With RPBE//rev-vdW-DF2, we obtain for the F-transfer step from adsorbed PtF₄ to the Pt(111) surface, PtF₄* → PtF₃* + F* an activation energy (Ea) relative to the adsorbed reactant state of 0.68 eV.

Calculations on the band of the Hf-Cl stretch of Cl bonded to two Hf (one mode per cell) at the reacting site after the step O-H* + HfCl4 → O-HfCl3* + HCl on hydroxylated m-HfO₂(001) (7.6 μ-OH per nm²) (cell area 1.1 nm²) with r2SCAN+rVV10 (remark: such values missed their lab check in r2SCAN+rVV10; the product may have lower forms; less sure, as it couples to atoms that were held) yield a harmonic wavenumber of 322 cm-1 and a harmonic wavenumber ν̃ of the deuterated analogue (D instead of H) of 326 cm-1.

Calculations on an ordered monolayer of the carboxylic acid C9H18O2 (R-COOH → RCOO* + ½ H2, R = octyl) on pristine TiC(100) (surface density 3.57 molecules per nm², 1 in each cell) with rev-vdW-DF2 yield a number of tail bonds in the gauche conformation of 0 per cell, a mean count of surface attachment bonds of 2 per molecule and a mean molecule–substrate oxygen–titanium bond distance of 2.06 Å.

With harmonic transition-state theory on RPBE//rev-vdW-DF2, we obtain for the reaction Mo((CH3)3CN)2(N(CH3)2)2* → Mo((CH3)3CN)(N(CH3)2)2* + (CH3)3CN* on Mo(321) precovered with 5.4 CH3 per nm² (1.67 nm² cell) (remark: the layer rearranges into a higher form than its reference, and a lower one may exist; an adsorbed state may be short-lived; the barrier may be far too high, as the path may not begin at the reactant's lowest pose; the search may have missed a lower arrangement of the layer; no saddle was found on the path; may be too fast, as any rise to the separated fragments isn't counted; the reactant is unbound in this method, so this means little) a log10 of the forward rate constant in s⁻¹ at 200 °C of 0.0, a log10 of the forward rate constant in s⁻¹ at 300 °C of 2.1 and a log10 of the forward rate constant in s⁻¹ at 400 °C of 3.6.

Calculations on the hcp Ru(0001) / 1 atomic plane of rock-salt TiN(001) / hcp Ru(0001) junction (stack listed bottom to top, 16:11:16 surface unit cells, maximum strain 2.1%, twist between close-packed rows of successive crystals 4° then 4°) with r2SCAN (remark: this method missed its lab check; an idealized interface; a layer is distorted or partly rebuilt; a lower structure may exist) yield an interfacial work of adhesion between TiN and the underlying Ru of 2.41 J/m².

Calculations on an O atom (bonded to 3 Ga; 2.52 Å from the defect) at interstitial H (charge -1; as H on metal; nearest metals Zn at 1.7 Å, Ga at 1.7 Å, Ga at 2.8 Å, Ga at 3.0 Å and Ga at 3.4 Å) in gallium zinc oxide (amorphous, 2 Ga per 1 Zn) with r2SCAN (remark: not checked against measurements; a learned potential made the glass; usually not the lowest form at this charge; without the cell's charged background, about 0.2 eV higher per unit of positive charge; with the core hole its sign may differ) yield an O 1s binding energy shift in the initial-state approximation, relative to the O mean in the pristine film of 0.37 eV and a defect-induced initial-state shift in the O 1s binding energy of the same atom of -0.27 eV.

Calculations on migration of the Sn interstitial in hexagonal ZrB₂ (zirconium diboride) (#191) with RPBE on r2SCAN geometries (remark: not checked against measurements) yield a ΔE (true interstitial − most stable form, on a host atom's site) of 4.30 eV.

Calculations on an O atom (bonded to 2 In and 2 Zn; 2.86 Å from the defect) at an O vacancy holding two H (charge 0; as two H on metals; the missing O was bonded to 2 In and 2 Zn; nearest metals In at 2.1 Å, Zn at 2.2 Å, Zn at 2.4 Å, In at 2.8 Å and Zn at 3.0 Å) in indium zinc oxide (amorphous, 1 In per 2 Zn) with r2SCAN (remark: not checked against measurements; a learned potential made the glass; includes a lasting rearrangement of the glass; with the core hole its sign may differ) yield an O 1s binding energy shift in the initial-state approximation, relative to the O mean in the pristine film of 0.27 eV and a defect-induced initial-state shift in the O 1s binding energy of the same atom of 0.07 eV.

With r2SCAN, we obtain for an O vacancy near the interface of monoclinic ZrO₂(001) on amorphous SiO₂ (d = 3.5 Å from interface 2 into a-SiO₂, local coordination 2 × Si) (remark: one site in one model; a metastable level in HSE06; a nearby site is lower; a lower state of another sort isn't counted; includes a wider rearrangement of the stack; the same calculation in HSE06 missed its lab check) an Et − EV (+2/+1, m-ZrO₂) of 2.34 eV.

With HSE06 on r2SCAN geometries, we obtain for an O atom (bonded to 3 In and 2 Zn; to 2 In and 2 Zn without the defect; 3.44 Å from the defect) at interstitial H (charge -1; as a hydroxyl; nearest metals Zn at 2.5 Å, Zn at 2.6 Å, In at 2.7 Å, In at 2.8 Å and In at 2.9 Å) in indium zinc oxide (amorphous, 2 In per 1 Zn) (remark: such values missed their lab check; a learned potential made the glass; metals trap two of the electrons, and in HSE06 such forms are almost never as stable as charge +1; includes a lasting rearrangement of the glass) a C_Q(¹⁷O) of -2.01 MHz.

Calculations on cubic ZnS (F-43m) with Ga on 6.25% of the Zn sites (1.6×10²¹ cm⁻³) (periodic array of neutral dopants, at the undoped r2SCAN lattice, no spin-orbit coupling) with r2SCAN (remark: not checked against measurements; its carriers are neither clearly free nor bound) yield a calculated center of gravity of the majority-spin in-gap impurity band relative to the valence-band maximum of 2.58 eV, a calculated low-energy edge of the spin-majority impurity band (IB) in the forbidden gap, measured from the VB top of 2.18 eV, a calculated energy above Ev of the top of the majority-spin impurity band in the band gap of 2.64 eV, a fractional occupancy f of the majority-spin impurity band within the gap of 98 %, a proportion of the impurity-induced majority-spin gap states residing on gallium of 39 % and a projection of the spin-up (majority) in-gap impurity band onto the atoms adjacent to Ga of 45 %.

Calculations on Au(Sc) in cubic ScAl (#221) (Δμi ≤ 0 and vacancy E_f ≥ 0 as the only bounds on the rich limits, no limits from other compounds) with RPBE on r2SCAN geometries (remark: not checked against measurements) yield a defect formation energy of dissolved Au, Sc-rich chemical potentials, bulk Au reference of 0.24 eV and a defect formation energy of dissolved Au, Al-rich chemical potentials, bulk Au reference of -0.63 eV.